Simulation summary

Task: estimate the LAK on r2SCAN geometries result for a Zn atom (bonded to 4 O; 3.46 Å from the defect) at an O vacancy (charge 0; the missing O was bonded to 1 In and 2 Zn; nearest metals Zn at 1.4 Å, In at 1.7 Å, Zn at 1.8 Å, In at 3.2 Å and Zn at 3.5 Å) in amorphous InGaZnO4 (cooled at 270 K/ps) (remark: such values missed their lab check; a learned potential made the glass; the structure isn't a minimum in HSE06; the sign means little, as η is near 1).
Answer: ⁶⁷Zn quadrupolar coupling constant C_Q -17.1 MHz

Q: What does LAK on r2SCAN geometries give for a Zn atom (bonded to 4 O at 1.90 to 2.07 Å) in amorphous oxide with a metal composition of In:Ga:Zn = 1:1:2 (pristine, quenched model 2) (remark: such values missed their lab check; a learned potential made the glass)?
A: The ⁶⁷Zn quadrupolar coupling constant C_Q is -19.8 MHz.

Q: What does DFT-r2SCAN give for a Zn atom (bonded to 4 O; 2.45 Å from the defect) at interstitial H (charge -1; as H on metal; nearest metals Zn at 1.7 Å, In at 2.0 Å, Zn at 2.4 Å, Zn at 3.1 Å and Ga at 3.3 Å) in amorphous oxide with a metal composition of In:Ga:Zn = 1:1:4 (remark: such values missed their lab check; a learned potential made the glass; usually not the lowest form at this charge)?
A: The ⁶⁷Zn quadrupolar coupling constant C_Q is -28.2 MHz and the EFG asymmetry parameter η is 0.55.

Task: estimate the LAK on r2SCAN geometries result for a Zn atom (bonded to 4 O; 3.30 Å from the defect) at an O vacancy (charge +2; the missing O was bonded to 1 Ga and 2 Zn; nearest metals Ga at 1.8 Å, Zn at 2.6 Å, Zn at 3.0 Å, Zn at 3.3 Å and Zn at 3.5 Å) in amorphous oxide with a metal composition of In:Ga:Zn = 1:3:6 (remark: such values missed their lab check; a learned potential made the glass; includes a lasting rearrangement of the glass).
Answer: ⁶⁷Zn quadrupolar coupling constant C_Q 19.0 MHz

Q: What does DFT-r2SCAN give for a Zn atom (bonded to 3 O and 1 H; to 3 O without the defect; 1.73 Å from the defect) at interstitial H (charge -1; as H on metal; nearest metals Zn at 1.6 Å, Zn at 1.7 Å, Zn at 3.2 Å, Zn at 3.2 Å and Zn at 3.2 Å) in amorphous Ga-Zn oxide (Ga:Zn = 1:5) (remark: such values missed their lab check; a learned potential made the glass; usually not the lowest form at this charge)?
A: The ⁶⁷Zn quadrupolar coupling constant C_Q is -20.1 MHz and the EFG asymmetry parameter η is 0.75.

Task: estimate the LAK on r2SCAN geometries result for a Zn atom (bonded to 4 O; 2.48 Å from the defect) at interstitial H (charge +1; as a hydroxyl; nearest metals Zn at 2.5 Å, Zn at 2.7 Å, Zn at 2.8 Å, Ga at 2.8 Å and Ga at 3.1 Å) in amorphous Ga-Zn oxide (Ga:Zn = 1:2) (remark: such values missed their lab check; a learned potential made the glass; includes a lasting rearrangement of the glass).
Answer: ⁶⁷Zn quadrupolar coupling constant C_Q 16.2 MHz

Q: What does LAK on r2SCAN geometries give for a Zn atom (bonded to 4 O; 3.64 Å from the defect) at an O vacancy (charge 0; the missing O was bonded to 2 In and 1 Zn; nearest metals Zn at 1.7 Å, In at 1.7 Å, In at 2.1 Å, In at 3.2 Å and In at 3.4 Å) in In-Zn-O in the amorphous phase (In:Zn at. ratio 1:1) (remark: such values missed their lab check; a learned potential made the glass)?
A: The ⁶⁷Zn quadrupolar coupling constant C_Q is -16.0 MHz.

Task: estimate the DFT-r2SCAN result for a Zn atom (bonded to 4 O; 3.90 Å from the defect) (the higher in coupling of 2 such) at an O vacancy (charge +2; the missing O was bonded to 1 In, 2 Ga and 1 Zn; nearest metals Ga at 2.4 Å, Zn at 2.5 Å, In at 2.5 Å, Ga at 2.8 Å and Ga at 3.6 Å) in amorphous In-Ga-Zn oxide (In:Ga:Zn = 1:2:1) (remark: such values missed their lab check; a learned potential made the glass).
Answer: ⁶⁷Zn quadrupolar coupling constant C_Q 22.8 MHz and EFG asymmetry parameter η 0.81

Task: estimate the DFT-r2SCAN result for a Zn atom (bonded to 4 O; 2.43 Å from the defect) at an O vacancy holding one H (charge -1; as H on metal; the missing O was bonded to 2 In and 2 Zn; nearest metals Zn at 1.8 Å, In at 2.0 Å, In at 2.3 Å, Zn at 2.4 Å and Zn at 3.3 Å) in In-Zn-O in the amorphous phase (In:Zn at. ratio 1:3) (remark: such values missed their lab check; a learned potential made the glass; it may ionize in a larger cell; metals trap two of the electrons, and in HSE06 such forms are almost never as stable as charge +1).
Answer: ⁶⁷Zn quadrupolar coupling constant C_Q 27.1 MHz and EFG asymmetry parameter η 0.83

Task: estimate the HSE06 on r2SCAN geometries result for a Zn atom (bonded to 4 O; to 5 O without the defect; 2.92 Å from the defect) at interstitial H (charge -1; as a hydroxyl; nearest metals Ga at 2.6 Å, In at 2.7 Å, In at 2.8 Å, In at 2.9 Å and Zn at 2.9 Å) in amorphous In-Ga-Zn oxide (In:Ga:Zn = 1:4:1) (remark: such values missed their lab check; a learned potential made the glass; metals trap two of the electrons, and in HSE06 such forms are almost never as stable as charge +1; includes a lasting rearrangement of the glass).
Answer: ⁶⁷Zn quadrupolar coupling constant C_Q 21.4 MHz

Q: What does LAK on r2SCAN geometries give for a Zn atom (bonded to 4 O at 1.92 to 2.16 Å) in amorphous oxide with a metal composition of In:Ga:Zn = 3:2:1 (pristine, quenched model 1) (remark: such values missed their lab check; a learned potential made the glass)?
A: The ⁶⁷Zn quadrupolar coupling constant C_Q is 33.6 MHz.

Q: What does HSE06 on r2SCAN geometries give for a Zn atom (bonded to 4 O; 2.05 Å from the defect) at an O vacancy holding one H (charge -1; as H on metal; the missing O was bonded to 2 In and 2 Zn; nearest metals Zn at 1.9 Å, Zn at 2.0 Å, In at 2.2 Å, In at 2.4 Å and Zn at 3.3 Å) in In-Zn-O in the amorphous phase (In:Zn at. ratio 1:2) (remark: such values missed their lab check; a learned potential made the glass; it may ionize in a larger cell; metals trap two of the electrons, and in HSE06 such forms are almost never as stable as charge +1)?
A: The ⁶⁷Zn quadrupolar coupling constant C_Q is -28.4 MHz.

Q: What does DFT-r2SCAN give for a Zn atom (bonded to 5 O; to 4 O without the defect; 2.70 Å from the defect) at interstitial H (charge -1; as a hydroxyl; nearest metals Ga at 2.3 Å, In at 2.4 Å, In at 2.6 Å, Zn at 2.7 Å and In at 2.9 Å) in amorphous In-Ga-Zn oxide (In:Ga:Zn = 2:1:2) (remark: such values missed their lab check; a learned potential made the glass; metals trap two of the electrons, and in HSE06 such forms are almost never as stable as charge +1; the sign means little, as η is near 1)?
A: The ⁶⁷Zn quadrupolar coupling constant C_Q is 16.5 MHz and the EFG asymmetry parameter η is 0.97.

Q: What does LAK on r2SCAN geometries give for a Zn atom (bonded to 4 O at 1.92 to 1.98 Å) in amorphous oxide with a metal composition of In:Ga:Zn = 2:1:3 (pristine, quenched model 1) (remark: such values missed their lab check; a learned potential made the glass)?
A: The ⁶⁷Zn quadrupolar coupling constant C_Q is 11.8 MHz.

Task: estimate the HSE06 on r2SCAN geometries result for a Zn atom (bonded to 4 O at 1.93 to 1.94 Å) in amorphous oxide with a metal composition of In:Ga:Zn = 1:3:2 (pristine, quenched model 5) (remark: such values missed their lab check; a learned potential made the glass).
Answer: ⁶⁷Zn quadrupolar coupling constant C_Q 12.1 MHz

Task: estimate the HSE06 on r2SCAN geometries result for a Zn atom (bonded to 4 O; 2.30 Å from the defect) at an O vacancy holding one H (charge -1; as H on metal; the missing O was bonded to 1 In, 1 Ga and 2 Zn; nearest metals Zn at 1.9 Å, Ga at 1.9 Å, In at 2.2 Å, Zn at 2.3 Å and Zn at 3.4 Å) in amorphous oxide with a metal composition of In:Ga:Zn = 5:1:6 (remark: such values missed their lab check; a learned potential made the glass; it may ionize in a larger cell; metals trap two of the electrons, and in HSE06 such forms are almost never as stable as charge +1).
Answer: ⁶⁷Zn quadrupolar coupling constant C_Q 35.1 MHz